Relaxed structures from a DFT study of a Ge dangling bond (backed by three O) near the interface of GeO2 on Ge(110)

They can include metastable forms and reference structures, such as a clean host or a free molecule. Learned potentials proposed many of the starting structures, and made any amorphous part.

A periodic cell (Ge254H7O142, charge +1), relaxed in HSE06:
403
Lattice="11.3532 12.0419 0 -11.3532 12.0419 0 -0.2367 0.3268 27.2834" pbc="T T T"
O 5.575 7.888 0.083
Ge -2.856 6.129 0.734
Ge 2.656 6.175 0.749
Ge 2.767 10.219 0.734
Ge -8.573 14.159 0.688
Ge 2.826 14.15 0.659
Ge -8.691 10.072 0.8
Ge -2.956 10.107 0.785
Ge -10.01 12.181 0.844
Ge 1.331 12.239 0.829
Ge 7.269 16.021 0.827
Ge -2.855 18.135 0.767
Ge 2.626 18.22 0.767
Ge 1.326 4.087 0.863
Ge 8.392 10.083 0.861
Ge -4.275 12.151 0.92
Ge -4.099 16.013 0.883
Ge 1.356 16.118 0.868
Ge -4.292 8.095 1.039
Ge 1.301 8.203 0.962
Ge -2.707 13.984 0.967
Ge 8.654 13.991 0.966
Ge 1.189 20.182 1.045
Ge 7.072 8.055 1.129
Ge 7.107 12.134 1.119
Ge 4.233 6.093 2.731
Ge -7.103 14.16 2.708
Ge 4.27 14.167 2.705
Ge 4.236 18.147 2.714
Ge -1.429 6.129 2.793
Ge -7.191 10.101 2.811
Ge -1.532 10.142 2.813
Ge 4.202 10.122 2.811
Ge -5.769 12.108 2.834
Ge -5.637 16.137 2.817
Ge 5.729 16.151 2.775
Ge -1.453 18.132 2.837
Ge 0.001 4.127 2.926
Ge -11.347 12.081 2.911
Ge -0.002 12.078 2.905
Ge 0.019 16.152 2.929
Ge -1.52 22.172 2.872
Ge -1.342 2.078 2.959
Ge -5.726 8.116 2.986
Ge 5.618 8.102 3.045
Ge -0.061 8.187 2.985
Ge 5.6 12.128 2.981
Ge -1.345 14.128 2.95
Ge -0.114 20.173 3.056
Ge 2.828 14.15 4.749
Ge -2.86 6.122 4.829
Ge 2.836 6.098 4.8
Ge 2.808 10.104 4.849
Ge -4.331 12.131 4.834
Ge -8.53 14.141 4.761
Ge 7.067 16.161 4.838
Ge 2.848 18.144 4.796
Ge 1.417 4.109 4.904
Ge 1.401 8.102 4.924
Ge -8.537 10.099 4.864
Ge -2.898 10.138 4.852
Ge 8.459 10.136 4.896
Ge -9.929 12.109 4.889
Ge 1.426 12.119 4.875
Ge 7.051 12.141 4.936
Ge -2.884 14.126 4.862
Ge 8.48 14.146 4.873
Ge -4.304 16.139 4.873
Ge 1.424 16.158 4.906
Ge -2.884 18.135 4.859
Ge 1.404 20.138 4.948
Ge -4.298 8.117 4.963
Ge 7.063 8.112 5.006
Ge 4.228 6.109 6.844
Ge -1.46 10.123 6.842
Ge -5.724 12.136 6.845
Ge -7.149 14.138 6.814
Ge 4.215 14.149 6.8
Ge 5.651 16.15 6.845
Ge 4.236 18.156 6.839
Ge -1.445 2.101 6.864
Ge -0.028 4.108 6.894
Ge -1.459 6.105 6.865
Ge -0.045 8.108 6.898
Ge -7.12 10.111 6.865
Ge 4.236 10.113 6.855
Ge -11.384 12.13 6.87
Ge -0.035 12.131 6.856
Ge 5.627 12.141 6.898
Ge -1.455 14.138 6.855
Ge -5.719 16.137 6.869
Ge -0.034 16.146 6.883
Ge -1.461 18.145 6.877
Ge -0.038 20.143 6.919
Ge -1.448 22.159 6.874
Ge -5.7 8.11 6.967
Ge 5.645 8.105 6.988
Ge 2.777 10.111 8.833
Ge -4.284 12.135 8.822
Ge -8.576 14.14 8.832
Ge 2.778 14.145 8.807
Ge 2.804 18.155 8.846
Ge 1.374 4.12 8.91
Ge -2.86 6.108 8.902
Ge 2.801 6.114 8.853
Ge 1.365 8.101 8.893
Ge -8.566 10.112 8.851
Ge -2.877 10.116 8.856
Ge 8.479 10.113 8.878
Ge -9.984 12.126 8.878
Ge 1.368 12.129 8.862
Ge 7.077 12.134 8.856
Ge -2.867 14.142 8.853
Ge 8.49 14.146 8.855
Ge -4.291 16.143 8.864
Ge 7.068 16.148 8.853
Ge 1.372 16.163 8.89
Ge -2.866 18.147 8.909
Ge 1.372 20.143 8.907
Ge -4.286 8.103 8.973
Ge 7.066 8.102 8.987
Ge -1.44 2.132 10.847
Ge -7.112 10.102 10.819
Ge 4.23 10.099 10.803
Ge -5.729 12.122 10.79
Ge 5.615 12.116 10.798
Ge -7.145 14.136 10.825
Ge 4.213 14.138 10.794
Ge -1.445 14.17 10.846
Ge -5.735 16.141 10.839
Ge 5.618 16.149 10.826
Ge -0.039 4.135 10.933
Ge 4.206 6.1 10.875
Ge -0.032 8.112 10.913
Ge -1.461 10.1 10.852
Ge -0.064 12.125 10.863
Ge -0.045 16.176 10.902
Ge 4.206 18.146 10.867
Ge -0.025 20.152 10.922
Ge -1.453 22.141 10.871
Ge -0.061 24.168 10.878
Ge -1.499 6.123 10.967
Ge -5.709 8.099 10.998
Ge 5.638 8.102 11.001
Ge -1.497 18.165 10.965
Ge -4.205 12.118 12.687
Ge 7.146 12.114 12.682
Ge -8.451 10.144 12.842
Ge 2.895 10.143 12.827
Ge -9.941 12.083 12.831
Ge 1.406 12.085 12.817
Ge -8.578 14.115 12.825
Ge 2.769 14.118 12.775
Ge -2.909 14.171 12.798
Ge 8.41 14.178 12.764
Ge 2.784 6.094 12.884
Ge 1.444 8.139 12.884
Ge -2.867 10.073 12.854
Ge 8.505 10.082 12.877
Ge -4.411 16.145 12.885
Ge 1.354 16.124 12.916
Ge 6.928 16.156 12.884
Ge 2.795 18.14 12.883
Ge 1.455 20.183 12.885
Ge 1.349 4.073 12.969
Ge -2.972 6.111 12.995
Ge -2.983 18.155 12.979
Ge -4.381 8.15 13.114
Ge 6.986 8.152 13.099
Ge -1.555 1.925 14.733
Ge -5.512 12.304 14.685
Ge 5.843 12.313 14.673
Ge -0.035 8.065 14.835
Ge -1.461 10.036 14.84
Ge 4.346 10.381 14.827
Ge -0.066 12.016 14.765
Ge -1.516 13.981 14.788
Ge -7.148 14.094 14.809
Ge 4.18 14.085 14.759
Ge -0.032 20.103 14.825
Ge -0.063 24.09 14.773
Ge -0.198 3.943 14.931
Ge -1.439 6.061 14.941
Ge 4.125 6.24 14.947
Ge -7.055 10.405 14.877
Ge -0.178 16.039 14.869
Ge -5.904 16.199 14.877
Ge 5.431 16.188 14.879
Ge -1.457 18.121 14.914
Ge -1.434 22.085 14.869
Ge 4.129 18.285 14.958
Ge -5.882 8.28 15.216
Ge 5.496 8.259 15.182
O 3.098 10.702 16.033
O -8.374 10.775 16.006
H -2.354 10.032 16.081
H 9.016 10.015 16.102
O -4.368 12.411 16.081
O 6.973 12.446 16.075
O 3.108 13.673 16.117
O 6.712 16.015 16.097
O -4.612 16.07 16.089
O 2.952 6.2 16.288
O 0.768 12.009 16.329
O -10.614 12.309 16.338
O -8.109 13.701 16.252
O 2.983 18.25 16.317
O 0.82 8.152 16.393
O 0.795 16.097 16.356
O 0.801 20.158 16.396
O 0.701 3.781 16.456
O -2.3 6.32 16.483
O -2.255 18.39 16.491
Ge -2.92 13.267 16.649
Ge 8.452 13.255 16.632
Ge 2.457 12.166 16.714
Ge -8.926 12.245 16.763
O -5.284 8.188 16.9
O 6.105 8.174 16.86
H -5.114 11.466 17.192
H 6.294 11.463 17.18
Ge 2.04 7.306 17.277
Ge 2.024 19.326 17.289
O -5.834 10.907 17.549
O 5.591 10.902 17.566
O 9.185 12.004 17.656
O -2.173 12.057 17.716
O -0.287 13.973 17.768
Ge 6.91 15.727 17.799
Ge -4.445 15.762 17.793
O -3.351 14.43 17.888
O 8.054 14.433 17.872
Ge 0.214 15.615 17.926
Ge 0.138 3.514 18.082
O 2.989 8.529 18.058
O 2.931 20.579 18.074
Ge -2.245 5.847 18.156
Ge -5.333 9.385 18.204
Ge 6.083 9.363 18.169
Ge -2.205 17.876 18.152
O -0.438 1.926 18.352
O 2.708 12.254 18.424
O -3.802 5.128 18.525
O 1.324 6.357 18.545
O -8.776 12.239 18.484
O -5.933 15.248 18.541
O -1.082 16.611 18.495
O -3.778 17.191 18.524
O 1.311 18.361 18.548
O -1.073 4.648 18.559
O 5.452 15.194 18.592
O 7.707 9.309 18.811
Ge -0.981 12.736 18.794
O -3.716 9.37 18.865
Ge 10.104 12.597 19.02
O 1.53 3.618 19.105
O 1.527 15.63 19.053
O -1.937 7.206 19.208
O 0.108 11.488 19.326
O -1.884 19.201 19.253
O 3.828 17.297 19.427
O 3.823 5.266 19.475
Ge 2.083 5.181 19.59
O 5.094 9.126 19.589
O -6.338 9.166 19.612
Ge 2.091 17.183 19.581
O -0.033 23.525 19.579
Ge -8.041 8.9 19.739
Ge 3.386 8.898 19.717
Ge 1.779 11.698 19.781
Ge -9.675 11.697 19.867
Ge -3.151 8.178 19.995
Ge -6.571 15.95 20
Ge 4.788 15.959 20.008
Ge -3.111 20.199 19.994
O -1.519 13.622 20.175
O 8.948 12.892 20.294
O -4.474 7.116 20.392
O -9.03 10.17 20.385
O 2.428 10.197 20.359
O -4.422 19.141 20.421
O 3.172 7.65 20.903
O 3.121 19.664 20.899
O -7.658 15.038 20.98
O 3.641 15.096 20.968
O -5.177 16.363 20.958
O 6.152 16.393 20.994
O 1.836 12.884 21.052
O 1.512 5.455 21.208
O -9.464 12.852 21.153
O 1.522 17.433 21.202
O -3.891 12.779 21.361
O -2.659 21.096 21.433
O -2.62 8.967 21.461
Ge -4.678 5.892 21.585
O 4.54 12.528 21.598
Ge -4.65 17.886 21.575
O -6.73 12.463 21.68
Ge -2.384 13.597 21.655
Ge -8.047 13.583 21.84
Ge 3.206 13.638 21.798
Ge 8.763 13.52 21.889
O -2.405 3.195 21.984
Ge 2.002 6.936 21.959
Ge 1.97 18.926 21.962
O -2.628 15.247 22.081
O 0.604 7.944 22.194
O -5.073 10.369 22.243
O 0.538 19.892 22.187
O 6.215 10.437 22.32
Ge -5.163 12.113 22.341
O 5.351 6.434 22.532
O 7.16 13.183 22.482
O -3.227 5.709 22.553
O -5.989 6.475 22.584
Ge 5.832 12.097 22.656
O -3.278 17.745 22.655
Ge -3.642 9.517 22.779
Ge 7.684 9.576 22.765
O 10.029 12.948 22.933
O -1.373 12.987 22.927
O 0.051 10.56 23.05
O 0.004 22.523 23.037
Ge -2.667 4.253 23.34
O 2.711 13.978 23.43
O 2.695 6.492 23.501
O -8.472 13.926 23.498
Ge -2.702 16.29 23.45
O 2.658 18.48 23.505
Ge 0.298 8.94 23.579
Ge 0.243 20.9 23.566
O -2.79 10.707 23.692
O 8.533 10.739 23.714
O -4.118 8.231 23.832
O 7.219 8.247 23.767
Ge -1.251 11.488 23.757
Ge 10.115 11.451 23.78
Ge -5.585 7.318 24.039
Ge 5.789 7.285 23.957
O -5.013 12.77 23.953
O -1.166 4.543 24.188
O 5.078 12.437 24.24
O -1.147 16.577 24.189
O 4.57 15.853 24.327
O -1.151 8.396 24.421
O 7.444 15.728 24.442
O -6.784 15.937 24.365
O -1.203 20.379 24.431
O -6.881 8.365 24.58
O 4.523 8.375 24.552
O -3.895 15.778 24.625
O 1.628 8.749 24.734
Ge -8.285 15.123 24.75
Ge 3.065 15.066 24.738
O 1.572 20.736 24.71
O 1.749 4.24 24.797
O 1.799 16.277 24.909
Ge 2.055 7.044 25.009
H -7.398 12.241 25.041
Ge 2.045 19.057 25.017
O 0.16 14.205 25.139
Ge 5.994 16.419 25.148
O 0.148 2.133 25.154
Ge 0.068 3.885 25.231
O -5.214 6.109 25.229
Ge -5.381 16.473 25.235
O -5.219 18.212 25.233
Ge -5.923 12.162 25.33
Ge 0.089 15.959 25.26
O -0.88 11.656 25.442
O 0.47 6.397 25.485
O 0.449 18.395 25.492
O -0.866 23.656 25.462
O -5.381 10.504 25.614
O 6.222 10.351 25.719
Ge 5.228 11.797 25.817
Ge -0.87 7.484 25.883
Ge -0.899 19.474 25.895
Ge 4.939 9.176 26.023
Ge -6.587 9.315 26.025
Ge -0.507 13.115 26.336
O 3.232 14.199 26.267
O -8.128 14.354 26.316
Ge -0.502 1.036 26.363
O -2.245 6.604 26.441
O 3.113 6.766 26.365
O 3.821 10.597 26.447
O 3.08 18.792 26.389
O -2.277 18.589 26.456
O -7.972 10.211 26.585
H -2.313 10.403 26.827
O -5.435 13.005 26.771
O 9.311 13.826 26.792
O -2.018 13.888 26.791
O 5.861 15.973 26.82
O -0.222 4.232 26.933
H 9.009 10.424 26.885
O -5.581 16.103 26.913
O -0.217 16.257 26.968
O -0.338 8.579 27.135
O 5.684 12.855 27.061
O -5.915 8.251 27.205
O -0.407 20.566 27.16

A periodic cell (Ge254H7O142, net moment 1 μB), relaxed in HSE06:
403
Lattice="11.3532 12.0419 0 -11.3532 12.0419 0 -0.2367 0.3268 27.2834" pbc="T T T"
Ge 2.777 14.134 0.697
Ge -8.582 14.15 0.699
Ge -2.89 18.177 0.735
Ge -2.879 6.13 0.75
Ge 2.617 6.167 0.766
Ge -8.697 10.074 0.806
Ge -2.957 10.115 0.807
Ge 2.655 10.091 0.791
Ge 8.41 10.118 0.81
Ge -10.019 12.175 0.85
Ge 2.62 18.21 0.767
Ge 1.321 4.077 0.886
Ge -4.269 12.164 0.923
Ge 1.32 12.175 0.856
Ge 7.105 12.167 0.94
Ge -4.101 16.033 0.879
Ge 7.255 16.031 0.883
Ge 1.334 16.111 0.877
Ge -4.3 8.108 1.045
Ge 1.197 8.144 1.037
Ge 7.046 8.123 1.025
Ge -2.707 14.002 0.97
Ge 8.66 14.007 0.981
Ge 1.189 20.177 1.044
Ge 4.228 6.102 2.718
Ge -7.104 14.164 2.707
Ge 4.25 14.16 2.708
Ge 4.229 18.146 2.72
Ge -1.477 6.11 2.825
Ge -7.194 10.104 2.812
Ge -1.54 10.14 2.84
Ge 4.158 10.102 2.802
Ge -5.772 12.112 2.833
Ge 5.582 12.109 2.832
Ge -5.642 16.145 2.813
Ge 5.711 16.144 2.815
Ge -1.486 18.151 2.816
Ge -1.531 22.184 2.843
Ge -0.009 4.134 2.941
Ge -11.361 12.09 2.912
Ge -0.018 12.088 2.917
Ge -0.012 16.172 2.926
Ge -1.346 2.094 2.973
Ge -5.734 8.116 2.992
Ge -0.124 8.146 3.041
Ge 5.621 8.114 2.981
Ge -1.357 14.133 2.964
Ge -0.129 20.181 3.046
Ge 2.839 6.107 4.797
Ge -4.339 12.133 4.837
Ge 7.016 12.131 4.836
Ge -8.535 14.146 4.755
Ge 2.815 14.145 4.752
Ge 2.836 18.148 4.796
Ge 1.419 4.119 4.903
Ge -2.894 6.104 4.852
Ge 1.392 8.102 4.938
Ge -8.546 10.104 4.862
Ge -2.913 10.138 4.864
Ge 2.809 10.102 4.857
Ge 8.444 10.137 4.863
Ge -9.937 12.115 4.884
Ge 1.416 12.113 4.882
Ge -2.897 14.134 4.868
Ge 8.458 14.132 4.869
Ge -4.314 16.147 4.872
Ge 7.042 16.145 4.872
Ge 1.412 16.16 4.894
Ge -2.893 18.143 4.85
Ge 1.392 20.144 4.939
Ge -4.31 8.115 4.971
Ge 7.046 8.114 4.962
Ge 4.227 6.116 6.842
Ge -1.464 10.121 6.847
Ge -5.73 12.138 6.845
Ge 5.624 12.138 6.843
Ge -7.152 14.142 6.804
Ge 4.201 14.142 6.801
Ge 4.226 18.156 6.841
Ge -1.463 22.163 6.849
Ge -1.46 2.096 6.859
Ge -0.038 4.106 6.88
Ge -1.467 6.105 6.867
Ge -0.048 8.107 6.909
Ge -7.128 10.114 6.863
Ge 4.227 10.114 6.859
Ge -11.394 12.13 6.863
Ge -0.04 12.13 6.862
Ge -1.46 14.139 6.856
Ge -5.723 16.142 6.869
Ge -0.039 16.149 6.877
Ge 5.631 16.142 6.869
Ge -1.467 18.148 6.867
Ge -0.047 20.149 6.911
Ge -5.711 8.111 6.969
Ge 5.646 8.111 6.965
Ge 2.8 6.114 8.849
Ge -8.573 10.115 8.848
Ge 2.782 10.114 8.844
Ge -4.282 12.135 8.819
Ge 7.071 12.135 8.819
Ge -8.581 14.14 8.812
Ge 2.773 14.141 8.81
Ge 2.8 18.156 8.849
Ge 1.37 4.12 8.887
Ge -2.864 6.107 8.903
Ge 1.366 8.103 8.901
Ge -2.877 10.116 8.859
Ge 8.478 10.116 8.861
Ge -9.992 12.127 8.871
Ge 1.363 12.127 8.869
Ge -2.867 14.144 8.857
Ge 8.487 14.144 8.859
Ge -4.29 16.146 8.863
Ge 7.064 16.146 8.863
Ge 1.37 16.163 8.884
Ge -2.864 18.15 8.903
Ge 1.366 20.145 8.903
Ge -4.289 8.104 8.97
Ge 7.065 8.105 8.968
Ge -7.115 10.107 10.814
Ge 4.239 10.107 10.811
Ge -5.725 12.125 10.785
Ge 5.628 12.125 10.785
Ge -7.141 14.136 10.795
Ge 4.212 14.137 10.794
Ge -1.44 14.173 10.849
Ge -5.731 16.142 10.839
Ge 5.623 16.142 10.84
Ge -1.44 2.131 10.852
Ge -0.037 4.134 10.903
Ge 4.209 6.102 10.87
Ge -0.028 8.113 10.917
Ge -1.458 10.101 10.855
Ge -0.061 12.126 10.872
Ge -0.038 16.176 10.901
Ge 4.209 18.143 10.87
Ge -0.028 20.155 10.919
Ge -1.457 22.143 10.858
Ge -0.061 24.168 10.875
Ge -1.495 6.121 10.96
Ge -5.714 8.103 10.988
Ge 5.64 8.103 10.987
Ge -1.496 18.164 10.962
Ge -4.195 12.129 12.681
Ge 7.159 12.129 12.681
Ge -8.449 10.149 12.839
Ge 2.904 10.149 12.837
Ge -9.941 12.089 12.83
Ge 1.411 12.088 12.827
Ge -8.567 14.114 12.787
Ge 2.785 14.114 12.785
Ge -2.893 14.175 12.807
Ge 8.461 14.174 12.811
Ge 1.367 4.08 12.917
Ge 2.798 6.102 12.885
Ge 1.452 8.144 12.884
Ge -2.862 10.078 12.855
Ge 8.492 10.078 12.856
Ge -4.412 16.138 12.894
Ge 1.365 16.122 12.916
Ge 6.942 16.137 12.895
Ge 2.797 18.143 12.886
Ge 1.453 20.186 12.886
Ge -2.981 6.107 12.973
Ge -2.982 18.15 12.975
Ge -4.368 8.146 13.085
Ge 6.984 8.147 13.085
Ge -5.485 12.302 14.688
Ge 5.868 12.301 14.687
Ge -1.497 1.942 14.807
Ge -0.038 8.064 14.823
Ge -1.455 10.04 14.842
Ge -6.995 10.378 14.838
Ge 4.357 10.378 14.836
Ge -0.052 12.015 14.782
Ge -1.498 13.985 14.803
Ge -7.156 14.074 14.778
Ge 4.196 14.074 14.776
Ge -0.036 20.107 14.824
Ge -1.454 22.083 14.843
Ge -0.05 24.057 14.785
Ge -0.159 4.001 14.873
Ge -1.455 6.075 14.908
Ge -0.161 16.044 14.872
Ge -5.913 16.183 14.886
Ge 5.439 16.182 14.886
Ge -1.454 18.12 14.91
Ge 4.14 6.241 14.956
Ge 4.14 18.282 14.956
Ge -5.838 8.258 15.181
Ge 5.514 8.258 15.182
H -2.345 10.03 16.086
H 9.01 10.032 16.087
O -8.212 10.697 16.075
O 3.137 10.697 16.071
O -4.328 12.397 16.075
O 7.028 12.391 16.072
O -8.243 13.663 16.126
O 3.109 13.663 16.123
O -4.634 16.021 16.107
O 6.714 16.011 16.11
O 3.007 6.218 16.324
O -10.564 11.972 16.346
O 0.787 11.975 16.344
O 3.008 18.261 16.326
O 0.826 4.06 16.354
O 0.804 8.109 16.388
O 0.823 16.102 16.355
O 0.805 20.153 16.389
O -2.275 6.329 16.474
O -2.268 18.38 16.48
Ge -8.879 12.157 16.742
Ge 2.472 12.158 16.739
Ge -2.895 13.265 16.668
Ge 8.458 13.262 16.671
O -5.22 8.183 16.856
O 6.137 8.186 16.856
H -5.022 11.439 17.212
H 6.329 11.441 17.208
Ge 2.026 7.285 17.287
Ge 2.027 19.328 17.288
O -5.726 10.904 17.629
O 5.625 10.906 17.625
O -2.136 12.064 17.741
O 9.221 12.062 17.742
O -0.24 1.925 17.763
O -0.247 13.97 17.764
Ge -4.449 15.743 17.814
Ge 6.896 15.734 17.818
Ge 0.238 3.575 17.922
O -3.354 14.412 17.91
O 7.991 14.403 17.915
Ge 0.235 15.619 17.923
Ge -2.215 5.812 18.135
O 2.921 8.538 18.08
Ge -2.211 17.864 18.142
O 2.919 20.582 18.082
Ge -5.252 9.343 18.193
Ge 6.101 9.347 18.193
O 2.722 12.27 18.448
O -1.094 4.539 18.456
O -3.787 5.133 18.518
O 1.305 6.311 18.537
O -8.627 12.271 18.451
O -1.092 16.589 18.462
O -3.783 17.184 18.519
O 1.305 18.353 18.537
O -5.919 15.245 18.605
O 5.423 15.236 18.605
O -3.634 9.285 18.848
Ge -0.944 12.756 18.816
Ge 10.413 12.756 18.817
O 7.718 9.29 18.852
O 1.524 3.6 19.079
O 1.523 15.64 19.078
O -1.875 7.127 19.236
O -1.876 19.178 19.246
O 0.146 11.527 19.39
O 0.15 23.571 19.395
O 3.814 5.271 19.471
O 3.812 17.307 19.474
Ge 2.077 5.159 19.603
O -6.27 9.056 19.578
O 5.082 9.062 19.577
Ge 2.075 17.199 19.604
Ge -7.98 8.874 19.731
Ge 3.373 8.875 19.729
Ge -9.522 11.712 19.833
Ge 1.826 11.71 19.829
Ge -3.087 8.117 20.011
Ge -6.561 15.986 20.042
Ge 4.783 15.976 20.045
Ge -3.09 20.169 20.02
O -1.483 1.636 20.175
O -1.486 13.674 20.177
O -4.413 7.076 20.432
O -8.888 10.199 20.388
O 2.459 10.197 20.384
O -4.416 19.126 20.437
O 3.13 7.619 20.898
O 3.127 19.658 20.898
O -7.674 15.086 21.009
O 3.672 15.09 21.028
O -5.202 16.414 21.032
O 6.152 16.402 21.022
O -9.398 12.859 21.133
O 1.948 12.858 21.129
O 1.494 5.427 21.215
O 1.489 17.466 21.215
O 7.525 12.738 21.338
O -3.839 12.766 21.347
O -2.586 8.948 21.467
O -2.594 20.998 21.479
Ge -4.672 5.885 21.645
O 4.679 12.515 21.588
O -6.676 12.524 21.668
Ge -2.353 13.613 21.658
Ge 8.998 13.607 21.654
Ge -4.67 17.938 21.655
Ge 3.345 13.596 21.848
Ge -8.014 13.614 21.859
Ge 1.968 6.916 21.973
Ge 1.966 18.953 21.973
O -2.673 3.194 22.104
O -2.655 15.247 22.102
O 0.558 7.912 22.189
O -5.06 10.38 22.199
O 6.282 10.379 22.208
O 0.555 19.949 22.185
Ge -5.122 12.124 22.329
Ge 6.213 12.123 22.301
O -6.007 6.509 22.589
O 5.355 6.521 22.605
O -3.276 5.711 22.686
O -3.266 17.764 22.687
Ge -3.636 9.523 22.754
Ge 7.711 9.534 22.768
O -1.334 12.994 22.921
O 10.027 12.997 22.914
O 0.023 10.532 23.045
O 0.01 22.569 23.035
Ge -2.727 4.245 23.471
O 2.663 6.479 23.512
O -8.463 13.926 23.515
O 2.947 13.858 23.527
Ge -2.718 16.296 23.469
O 2.66 18.517 23.512
Ge 0.249 8.907 23.577
Ge 0.243 20.946 23.57
O -2.801 10.734 23.655
O 8.542 10.754 23.663
O -4.138 8.264 23.825
Ge -1.252 11.491 23.755
Ge 10.101 11.496 23.752
O 7.215 8.282 23.85
O -4.971 12.772 23.944
O 6.318 12.837 23.895
Ge -5.606 7.357 24.042
Ge 5.746 7.374 24.058
O -1.161 4.501 24.191
O -1.149 16.537 24.19
O -1.199 8.373 24.43
O -6.789 15.943 24.372
O 4.563 15.928 24.383
O -1.2 20.406 24.427
O -6.899 8.41 24.585
O 4.448 8.431 24.582
O -3.913 15.802 24.647
O 1.573 8.73 24.727
O 7.443 15.789 24.658
O 1.572 20.778 24.717
O 1.752 4.245 24.811
Ge -8.286 15.128 24.768
Ge 3.083 15.079 24.768
O 1.768 16.242 24.8
Ge 2.036 7.045 25.023
H -7.367 12.271 25.018
Ge 2.041 19.098 25.021
O 0.188 2.135 25.175
O 0.185 14.156 25.168
Ge 0.088 15.907 25.246
Ge 0.075 3.886 25.256
O -5.241 6.183 25.263
Ge -5.894 12.182 25.32
Ge 5.423 12.276 25.327
Ge -5.4 16.506 25.251
Ge 5.954 16.494 25.254
O -5.246 18.238 25.279
O -0.914 11.642 25.447
O 10.454 11.651 25.44
O 0.442 6.382 25.482
O 0.454 18.419 25.478
O -5.371 10.521 25.616
O 5.954 10.589 25.569
Ge -0.905 7.455 25.89
Ge -0.899 19.486 25.885
Ge -6.593 9.351 26.034
Ge 4.749 9.412 26.006
O 3.24 14.295 26.329
O -8.124 14.357 26.331
Ge -0.5 1.044 26.367
O -2.274 6.558 26.449
O 3.071 6.739 26.387
Ge -0.51 13.079 26.367
O -2.268 18.587 26.442
O 3.073 18.796 26.389
O -7.972 10.257 26.589
O 3.373 10.328 26.563
O 6.046 13.085 26.75
O -5.413 13.021 26.764
O -2.008 13.895 26.802
O 9.354 13.894 26.811
H -2.31 10.406 26.851
H 9.054 10.416 26.852
O -5.594 16.102 26.923
O 5.756 16.113 26.932
O -0.208 16.264 26.943
O -0.224 4.235 26.954
O -5.942 8.292 27.23
O 5.397 8.361 27.214
O -0.405 8.539 27.16
O -0.404 20.572 27.156
